Computed values

Task: estimate the HSE06 result for AlNbO4 in P-421m.
Answer: theoretical band gap 4.12 eV

Task: estimate the LDA result for Ge5Si6C5 in Cm (P = 4 GPa).
Answer: theoretical band gap 0.00 eV